SrPbZn2O2S2 (space group P3m1), -1.2% uniaxial strain along [11-20] by HSE06 hybrid DFT => calculated bandgap 3.34 eV
Ca<sub>2</sub>In<sub>3</sub>GaB<sub>4</sub>O<sub>14</sub> (space group R3) by HSE06 hybrid DFT => calculated bandgap 4.44 eV
caesium tin bromide (CsSnBr<sub>3</sub>) (space group P4/mbm), with the lattice vectors of CsPbBr<sub>3</sub> by rev-vdW-DF2 => calculated bandgap 0.73 eV
Zr<sub>4</sub>HfC<sub>4</sub> (space group I4/m) by HISS+SOC => calculated bandgap 0.00 eV
Rb<sub>4</sub>O<sub>8</sub>ICl<sub>3</sub> (space group Imm2), uniaxially strained by -1% along [010] by HSE06 hybrid DFT => calculated bandgap 3.10 eV
LaCoZn (space group P-62m) by optB88-vdW => calculated bandgap 0.00 eV
Hf<sub>3</sub>Nb<sub>3</sub>Ir<sub>2</sub> (space group Pmm2) by HSE06 hybrid DFT => calculated bandgap 0.00 eV
CsKCu2C4 (space group P4/mmm), +1% biaxial strain in the (001) plane by HSE06 hybrid DFT => calculated bandgap 3.09 eV
Ni8Sb2P (space group C2/m) by HSE06 hybrid DFT => calculated bandgap 0.00 eV
Zr<sub>3</sub>TaNb<sub>8</sub> (space group R3m) by HISS => calculated bandgap 0.00 eV
ordered Si<sub>0.3</sub>Ge<sub>0.7</sub> (space group I-4m2) by DFT-LDA => calculated bandgap 0.37 eV
CrAl<sub>2</sub> (space group Pnma), FM state by DFT-LDA => calculated bandgap 0.00 eV